DFT results

* ZrHfO₄ in Pc, no. 7, N_O-Mg_Hf, polar orthorhombic phase, alternating Hf and Zr (001) planes, -1 charge state, 3-fold coordinated O site, C1 symmetry: HSE06 at r²SCAN's lattice bond length N-O (at the defect) 1.482 Å